tetragonal CuInSe2(101) covered by α-Cr2O3(01-12); r2SCAN+rVV10; separation work: 0.672 J/m^2; smallest cross-interface atomic separation: 2.14 angstrom; interface dipole Δ: -0.449 eV
F-43m CuBr(110) on I-42d CuGaSe2(110); r2SCAN+rVV10; separation work: 0.648 J/m^2; smallest cross-interface atomic separation: 2.31 angstrom; interface dipole Δ: 0.0246 eV
film of tetragonal Ba2ZnN2(001) on cubic Si(100); r2SCAN+rVV10 with HSE06 band edges; VBM of Ba2ZnN2 relative to Si: 0.312 eV; CBM of Ba2ZnN2 relative to Si: 0.380 eV
Nb2GaC MAX phase (P6_3/mmc); r²SCAN; atomic volume: 14.5 Å^3/atom
Ir(111)/ZnO(10−10); r2SCAN+rVV10; equilibrium interfacial distance d_0: 2.18 angstrom
wurtz-stannite Cu2ZnSiS4(010) covered by spinel ZnAl2S4(111); r2SCAN+rVV10; separation work: 0.914 J/m^2; smallest cross-interface atomic separation: 2.26 angstrom; interface dipole Δ: -0.154 eV
cubic Ti2CuGa (Fm-3m); r²SCAN; theoretical density: 6.39 g cm⁻³; energy relative to competing phases: 60 meV/atom; atomization energy per atom: 4.34 eV per atom; DOS at E_F: 0.23 per eV per atom
monoclinic SrNb2O6(101) covered by hexagonal InGaO3(0001); r2SCAN+rVV10; separation work: 1.42 J/m^2; smallest cross-interface atomic separation: 1.83 angstrom; interface dipole Δ: -0.357 eV
cubic RbI(100) covered by orthorhombic CuSbS2(001); r2SCAN+rVV10; separation work: 0.252 J/m^2; smallest cross-interface atomic separation: 3.69 angstrom; interface dipole Δ: 0.321 eV
Fm-3m LiI(100) on I-42m Cu2CdGeSe4(001); r2SCAN+rVV10 with HSE06 band edges; VBM of LiI relative to Cu2CdGeSe4: -1.13 eV; CBM of LiI relative to Cu2CdGeSe4: 3.01 eV
film of rhombohedral PtTe(0001) on zircon-type ZrSiO4(100); r2SCAN+rVV10 with HSE06 band edges (remark: this method failed a lab check: a barrier's change between two metals on one substrate); electron Schottky barrier: 2.31 eV; hole Schottky barrier: 4.18 eV
film of rhombohedral BiFeO3(11-20) on orthorhombic SrSnO3(001); r2SCAN+rVV10 with HSE06 band edges; VBM of BiFeO3 relative to SrSnO3: 0.930 eV; CBM of BiFeO3 relative to SrSnO3: 0.736 eV